formula  system  functional  remark  Arrhenius activation energy of molecular desorption (250 °C) [eV]  log10 of the rate constant of molecular desorption in s⁻¹ (150 °C)  log10 of the rate constant of molecular desorption in s⁻¹ (250 °C)  log10 of the rate constant of molecular desorption in s⁻¹ (350 °C)  log10 of the rate constant of molecular desorption in s⁻¹ (450 °C)
amorphous SiO2 with 4.1 OH/nm²  (cyclopentadienyl)tris(dimethylamido)zirconium adsorbed, 1.45 nm² supercell  transition-state theory on optB88-vdW//r2SCAN+rVV10  not checked against measurements; one patch of a glass that a learned potential made; the slab has a lower form  1.44  4.3  7.6  9.8  11.4